DFT results

r2SCAN gives a Ga atom (bonded to 6 O; to 4 O without the defect; 3.06 Å from the defect) at interstitial H (charge -1; as a hydroxyl; nearest metals Ga at 2.2 Å, Ga at 2.2 Å, Zn at 2.4 Å, Ga at 2.9 Å and Ga at 3.1 Å) in amorphous Ga-Zn-O with Ga:Zn = 2:1 (remark: not checked against measurements; a learned potential made the glass; metals trap two of the electrons; without the cell's charged background, about 0.2 eV higher per unit of positive charge; with the core hole its sign may differ) a Ga 1s binding energy shift in the initial-state approximation, relative to the Ga mean in the pristine film of -0.07 eV and a Ga 1s BE shift (initial state only, same atom, defective minus pristine) of -0.64 eV.
r2SCAN predicts that a Ga atom (bonded to 5 O; to 4 O without the defect; 2.67 Å from the defect) at an O vacancy (charge +2; the missing O was bonded to 1 In, 2 Ga and 1 Zn; nearest metals In at 2.3 Å, Zn at 2.4 Å, Ga at 2.6 Å, Ga at 2.7 Å and Ga at 3.1 Å) in amorphous In-Ga-Zn-O (In:Ga:Zn = 3:2:1) (remark: not checked against measurements; a learned potential made the glass; without the cell's charged background, about 0.2 eV higher per unit of positive charge; with the core hole its sign may differ) has a Ga 1s binding energy shift in the initial-state approximation, relative to the Ga mean in the pristine film of 0.41 eV and a Ga 1s BE shift (initial state only, same atom, defective minus pristine) of -0.10 eV.
r2SCAN gives a Ga atom (bonded to 5 O; 3.88 Å from the defect) at an O vacancy holding two H (charge +2; as one H on metal and a hydroxyl; the missing O was bonded to 3 Ga; nearest metals Ga at 1.8 Å, Ga at 1.8 Å, Ga at 2.3 Å, Ga at 2.9 Å and Ga at 3.3 Å) in Ga2O3 (amorphous) (remark: not checked against measurements; a learned potential made the glass; without the cell's charged background, about 0.2 eV higher per unit of positive charge; with the core hole its sign may differ) a Ga 1s binding energy shift in the initial-state approximation, relative to the Ga mean in the pristine film of 0.28 eV and a Ga 1s BE shift (initial state only, same atom, defective minus pristine) of 0.20 eV.
r2SCAN predicts that a Ga atom (with a share of the trapped electrons; neighbours O at 1.87, 1.90 and 1.90 Å; nearest metal Zn at 2.42 Å; 1.63 Å from the defect) at an O vacancy with one H 3.4 Å away (charge -1; as H on metal; the missing O was bonded to 1 Ga and 3 Zn; the metals nearest to the vacant site are Zn at 1.5 Å, Ga at 1.6 Å, Zn at 2.8 Å, Zn at 3.3 Å and Zn at 3.4 Å) in amorphous In-Ga-Zn-O (In:Ga:Zn = 1:1:2) (remark: not checked against measurements; a learned potential made the glass; metals trap two of the electrons, and in HSE06 such forms are almost never as stable as charge +1; without the cell's charged background, about 0.2 eV higher per unit of positive charge; with the core hole its sign may differ) has a Ga 1s binding energy shift in the initial-state approximation, relative to the Ga mean in the pristine film of -0.22 eV and a Ga 1s BE shift (initial state only, same atom, defective minus pristine) of 0.34 eV.
r2SCAN predicts that a Ga atom (bonded to 4 O; 3.52 Å from the defect) at an O vacancy (charge 0; the missing O was bonded to 3 Ga; nearest metals Ga at 1.6 Å, Ga at 1.7 Å, Ga at 2.1 Å, Zn at 2.8 Å and Ga at 3.0 Å) in amorphous Ga-Zn-O with Ga:Zn = 5:1 (remark: not checked against measurements; a learned potential made the glass; with the core hole its sign may differ) has a Ga 1s binding energy shift in the initial-state approximation, relative to the Ga mean in the pristine film of -0.30 eV and a Ga 1s BE shift (initial state only, same atom, defective minus pristine) of -0.12 eV.
r2SCAN predicts that a Ga atom (bonded to 4 O and 1 H; to 5 O without the defect; 2.08 Å from the defect) at an O vacancy with one H 3.0 Å away (charge +1; as H on metal; the missing O was bonded to 2 In and 2 Ga; the metals nearest to the vacant site are In at 2.2 Å, Ga at 2.4 Å, Ga at 2.4 Å, In at 2.8 Å and Ga at 3.4 Å) in amorphous In-Ga-O with In:Ga = 1:1 (remark: not checked against measurements; a learned potential made the glass; without the cell's charged background, about 0.2 eV higher per unit of positive charge; with the core hole its sign may differ) has a Ga 1s binding energy shift in the initial-state approximation, relative to the Ga mean in the pristine film of 0.29 eV and a Ga 1s BE shift (initial state only, same atom, defective minus pristine) of -0.02 eV.
r2SCAN gives a Ga atom (bonded to 4 O; 3.80 Å from the defect) at an O vacancy (charge 0; the missing O was bonded to 3 Ga; nearest metals Ga at 1.4 Å, Ga at 1.8 Å, Ga at 2.2 Å, Ga at 3.4 Å and Ga at 3.4 Å) in amorphous In-Ga-O with In:Ga = 1:5 (remark: not checked against measurements; a learned potential made the glass; with the core hole its sign may differ) a Ga 1s binding energy shift in the initial-state approximation, relative to the Ga mean in the pristine film of 0.01 eV and a Ga 1s BE shift (initial state only, same atom, defective minus pristine) of -0.06 eV.
r2SCAN predicts that a Ga atom (with a share of the trapped electrons; neighbours O at 1.83, 1.91 and 1.91 Å; nearest metal Ga at 2.52 Å; 1.5 Å from the defect) at an O vacancy with one H 2.8 Å away (charge -1; as H on metal; the missing O was bonded to 3 Ga; the metals nearest to the vacant site are Ga at 1.5 Å, Ga at 1.6 Å, Ga at 2.5 Å, Zn at 3.3 Å and Zn at 3.7 Å) in amorphous Ga-Zn-O with Ga:Zn = 1:2 (remark: not checked against measurements; a learned potential made the glass; metals trap two of the electrons, and in HSE06 such forms are almost never as stable as charge +1; without the cell's charged background, about 0.2 eV higher per unit of positive charge; with the core hole its sign may differ) has a Ga 1s binding energy shift in the initial-state approximation, relative to the Ga mean in the pristine film of -0.01 eV and a Ga 1s BE shift (initial state only, same atom, defective minus pristine) of -0.32 eV.
r2SCAN predicts that a Ga atom (bonded to 5 O; 2.51 Å from the defect) at interstitial H (charge +1; as a hydroxyl; nearest metals Ga at 2.5 Å, In at 2.5 Å, Ga at 2.8 Å, Zn at 2.9 Å and In at 2.9 Å) in amorphous In-Ga-Zn-O (In:Ga:Zn = 2:1:3) (remark: not checked against measurements; a learned potential made the glass; without the cell's charged background, about 0.2 eV higher per unit of positive charge; with the core hole its sign may differ) has a Ga 1s binding energy shift in the initial-state approximation, relative to the Ga mean in the pristine film of 0.14 eV and a Ga 1s BE shift (initial state only, same atom, defective minus pristine) of 0.03 eV.
r2SCAN predicts that a Ga atom (bonded to 4 O; to 5 O without the defect; 2.58 Å from the defect) at an O vacancy (charge +2; the missing O was bonded to 1 In and 2 Ga; nearest metals In at 2.4 Å, Ga at 2.5 Å, Ga at 2.6 Å, Ga at 2.8 Å and Ga at 3.2 Å) in amorphous In-Ga-O with In:Ga = 1:2 (remark: not checked against measurements; a learned potential made the glass; includes a lasting rearrangement of the glass; without the cell's charged background, about 0.2 eV higher per unit of positive charge; with the core hole its sign may differ) has a Ga 1s binding energy shift in the initial-state approximation, relative to the Ga mean in the pristine film of -0.04 eV and a Ga 1s BE shift (initial state only, same atom, defective minus pristine) of -0.07 eV.
r2SCAN predicts that a Ga atom (neighbours O at 1.85, 1.89 and 1.93 Å; H at 1.55 Å; nearest metal Zn at 3.10 Å; 1.55 Å from the defect) at an O vacancy holding two H (charge 0; as two H on metals; the missing O was bonded to 2 Ga and 1 Zn; nearest metals Ga at 1.8 Å, Ga at 2.4 Å, Zn at 2.6 Å, Ga at 3.0 Å and Ga at 3.6 Å) in amorphous In-Ga-Zn-O (In:Ga:Zn = 1:4:1) (remark: not checked against measurements; a learned potential made the glass; includes a lasting rearrangement of the glass; with the core hole its sign may differ) has a Ga 1s binding energy shift in the initial-state approximation, relative to the Ga mean in the pristine film of 0.13 eV and a Ga 1s BE shift (initial state only, same atom, defective minus pristine) of 0.10 eV.
r2SCAN gives a Ga atom (bonded to 4 O; 3.21 Å from the defect) at an O vacancy holding one H (charge -1; as H on metal; the missing O was bonded to 1 In, 1 Ga and 2 Zn; nearest metals Ga at 1.7 Å, Zn at 1.9 Å, Zn at 1.9 Å, In at 2.6 Å and Ga at 3.2 Å) in amorphous In-Ga-Zn-O (In:Ga:Zn = 4:2:3) (remark: not checked against measurements; a learned potential made the glass; metals trap two of the electrons, and in HSE06 such forms are almost never as stable as charge +1; without the cell's charged background, about 0.2 eV higher per unit of positive charge; with the core hole its sign may differ) a Ga 1s binding energy shift in the initial-state approximation, relative to the Ga mean in the pristine film of 0.11 eV and a Ga 1s BE shift (initial state only, same atom, defective minus pristine) of -0.15 eV.
r2SCAN predicts that a Ga atom (bonded to 5 O; to 4 O without the defect; 3.88 Å from the defect) at interstitial H (charge -1; as H on metal; nearest metals Ga at 1.5 Å, Zn at 2.1 Å, Ga at 2.7 Å, Zn at 2.9 Å and Ga at 3.1 Å) in amorphous Ga-Zn-O with Ga:Zn = 1:1 (remark: not checked against measurements; a learned potential made the glass; usually not the lowest form at this charge; includes a lasting rearrangement of the glass; without the cell's charged background, about 0.2 eV higher per unit of positive charge; with the core hole its sign may differ) has a Ga 1s binding energy shift in the initial-state approximation, relative to the Ga mean in the pristine film of 0.12 eV and a Ga 1s BE shift (initial state only, same atom, defective minus pristine) of 0.12 eV.
r2SCAN gives a Ga atom (neighbours O at 1.83, 1.84 and 1.85 Å; H at 1.68 Å; nearest metal In at 2.89 Å; 1.68 Å from the defect) at an O vacancy holding two H (charge +2; as one H on metal and a hydroxyl; the missing O was bonded to 2 In and 1 Ga; nearest metals Ga at 1.8 Å, In at 2.0 Å, In at 2.3 Å, In at 3.2 Å and In at 3.5 Å) in amorphous In-Ga-Zn-O (In:Ga:Zn = 10:1:1) (remark: not checked against measurements; a learned potential made the glass; without the cell's charged background, about 0.2 eV higher per unit of positive charge; with the core hole its sign may differ) a Ga 1s binding energy shift in the initial-state approximation, relative to the Ga mean in the pristine film of 0.72 eV and a Ga 1s BE shift (initial state only, same atom, defective minus pristine) of 0.68 eV.
r2SCAN gives a Ga atom (bonded to 4 O; 3.19 Å from the defect) at interstitial H (charge -1; as H on metal; nearest metals In at 1.8 Å, Zn at 2.0 Å, In at 2.6 Å, Ga at 3.0 Å and Ga at 3.2 Å) in amorphous In-Ga-Zn-O (In:Ga:Zn = 4:1:1) (remark: not checked against measurements; a learned potential made the glass; usually not the lowest form at this charge; without the cell's charged background, about 0.2 eV higher per unit of positive charge; with the core hole its sign may differ) a Ga 1s binding energy shift in the initial-state approximation, relative to the Ga mean in the pristine film of -0.03 eV and a Ga 1s BE shift (initial state only, same atom, defective minus pristine) of 0.10 eV.
r2SCAN gives a Ga atom (bonded to 5 O; 3.81 Å from the defect) at an O vacancy holding two H (charge 0; as two H on metals; the missing O was bonded to 1 In and 2 Ga; nearest metals Ga at 1.8 Å, In at 2.2 Å, Ga at 2.4 Å, Ga at 3.4 Å and Ga at 3.8 Å) in amorphous In-Ga-Zn-O (In:Ga:Zn = 2:3:1) (remark: not checked against measurements; a learned potential made the glass; with the core hole its sign may differ) a Ga 1s binding energy shift in the initial-state approximation, relative to the Ga mean in the pristine film of -0.38 eV and a Ga 1s BE shift (initial state only, same atom, defective minus pristine) of 0.02 eV.
r2SCAN gives a Ga atom (bonded to 5 O; 3.40 Å from the defect) at interstitial H (charge -1; as H on metal; nearest metals Zn at 1.7 Å, Ga at 2.0 Å, Zn at 2.0 Å, Ga at 3.1 Å and Zn at 3.2 Å) in amorphous In-Ga-Zn-O (In:Ga:Zn = 2:1:2) (remark: not checked against measurements; a learned potential made the glass; usually not the lowest form at this charge; without the cell's charged background, about 0.2 eV higher per unit of positive charge; with the core hole its sign may differ) a Ga 1s binding energy shift in the initial-state approximation, relative to the Ga mean in the pristine film of -0.02 eV and a Ga 1s BE shift (initial state only, same atom, defective minus pristine) of 0.01 eV.
r2SCAN gives a Ga atom (neighbours O at 1.84, 1.88 and 1.95 Å; H at 1.54 Å; nearest metal Zn at 2.86 Å; 1.54 Å from the defect) at an O vacancy holding one H (charge -1; as H on metal; the missing O was bonded to 2 Ga and 1 Zn; nearest metals Ga at 1.7 Å, Zn at 1.9 Å, Ga at 2.5 Å, Zn at 3.2 Å and Ga at 3.3 Å) in amorphous In-Ga-Zn-O (In:Ga:Zn = 1:3:6) (remark: not checked against measurements; a learned potential made the glass; it may ionize in a larger cell; metals trap two of the electrons, and in HSE06 such forms are almost never as stable as charge +1; without the cell's charged background, about 0.2 eV higher per unit of positive charge; with the core hole its sign may differ) a Ga 1s binding energy shift in the initial-state approximation, relative to the Ga mean in the pristine film of 0.11 eV and a Ga 1s BE shift (initial state only, same atom, defective minus pristine) of 0.04 eV.
r2SCAN gives a Ga atom (bonded to 4 O; 2.36 Å from the defect) at interstitial H (charge -1; as a hydroxyl; nearest metals Ga at 2.4 Å, In at 2.4 Å, In at 2.5 Å, In at 2.7 Å and In at 3.5 Å) in amorphous In-Ga-O with In:Ga = 3:1 (remark: not checked against measurements; a learned potential made the glass; metals trap two of the electrons, and in HSE06 such forms are almost never as stable as charge +1; includes a lasting rearrangement of the glass; without the cell's charged background, about 0.2 eV higher per unit of positive charge; with the core hole its sign may differ) a Ga 1s binding energy shift in the initial-state approximation, relative to the Ga mean in the pristine film of 0.00 eV and a Ga 1s BE shift (initial state only, same atom, defective minus pristine) of 0.09 eV.
r2SCAN gives a Ga atom (neighbours O at 1.78, 1.80 and 1.81 Å; nearest metal Zn at 2.87 Å; 1.88 Å from the defect) at an O vacancy (charge +2; the missing O was bonded to 2 Ga and 1 Zn; nearest metals Ga at 1.9 Å, Zn at 2.2 Å, Zn at 3.3 Å, Zn at 3.5 Å and Zn at 3.5 Å) in amorphous Ga-Zn-O with Ga:Zn = 1:5 (remark: not checked against measurements; a learned potential made the glass; includes a lasting rearrangement of the glass; without the cell's charged background, about 0.2 eV higher per unit of positive charge; with the core hole its sign may differ) a Ga 1s binding energy shift in the initial-state approximation, relative to the Ga mean in the pristine film of 0.85 eV and a Ga 1s BE shift (initial state only, same atom, defective minus pristine) of 1.08 eV.
r2SCAN predicts that a Ga atom (with a share of the trapped electrons; neighbours O at 1.93, 2.01, 2.01 and 2.08 Å; nearest metal Ga at 2.65 Å; 1.6 Å from the defect) at an O vacancy (charge 0; the missing O was bonded to 2 Ga and 2 Zn; nearest metals Ga at 1.5 Å, Ga at 1.6 Å, Zn at 2.5 Å, Zn at 2.8 Å and Zn at 3.3 Å) in amorphous In-Ga-Zn oxide (In:Ga:Zn = 1:1:4) (remark: not checked against measurements; a learned potential made the glass; includes a lasting rearrangement of the glass; with the core hole its sign may differ) has a Ga 1s binding energy shift in the initial-state approximation, relative to the Ga mean in the pristine film of 0.38 eV and a Ga 1s BE shift (initial state only, same atom, defective minus pristine) of 0.12 eV.
r2SCAN predicts that a Ga atom (bonded to 4 O; 2.46 Å from the defect) at interstitial H (charge +1; as a hydroxyl; nearest metals Ga at 2.4 Å, Ga at 2.5 Å, In at 2.6 Å, Ga at 2.7 Å and In at 3.0 Å) in amorphous In-Ga-Zn-O (In:Ga:Zn = 1:2:1) (remark: not checked against measurements; a learned potential made the glass; without the cell's charged background, about 0.2 eV higher per unit of positive charge; with the core hole its sign may differ) has a Ga 1s binding energy shift in the initial-state approximation, relative to the Ga mean in the pristine film of 0.02 eV and a Ga 1s BE shift (initial state only, same atom, defective minus pristine) of 0.11 eV.
r2SCAN gives a Ga atom (neighbours O at 1.82, 1.83 and 1.93 Å; H at 1.57 Å; nearest metal In at 3.13 Å; 1.57 Å from the defect) at an O vacancy holding one H (charge -1; as H on metal; the missing O was bonded to 1 In and 2 Ga; nearest metals Ga at 1.9 Å, Ga at 2.0 Å, In at 2.3 Å, In at 3.0 Å and Zn at 3.5 Å) in amorphous In-Ga-Zn oxide (In:Ga:Zn = 2:1:1) (remark: not checked against measurements; a learned potential made the glass; it may ionize in a larger cell; metals trap two of the electrons, and in HSE06 such forms are almost never as stable as charge +1; without the cell's charged background, about 0.2 eV higher per unit of positive charge; with the core hole its sign may differ) a Ga 1s binding energy shift in the initial-state approximation, relative to the Ga mean in the pristine film of -0.01 eV and a Ga 1s BE shift (initial state only, same atom, defective minus pristine) of 0.19 eV.
r2SCAN predicts that a Ga atom (bonded to 4 O; 2.80 Å from the defect) at interstitial H (charge -1; as a hydroxyl; nearest metals In at 2.6 Å, In at 2.6 Å, Ga at 2.8 Å, Ga at 2.9 Å and In at 2.9 Å) in amorphous In-Ga oxide (In:Ga = 2:1) (remark: not checked against measurements; a learned potential made the glass; it may ionize in a larger cell; metals trap two of the electrons, and in HSE06 such forms are almost never as stable as charge +1; includes a lasting rearrangement of the glass; without the cell's charged background, about 0.2 eV higher per unit of positive charge; with the core hole its sign may differ) has a Ga 1s binding energy shift in the initial-state approximation, relative to the Ga mean in the pristine film of 0.00 eV and a Ga 1s BE shift (initial state only, same atom, defective minus pristine) of 0.11 eV.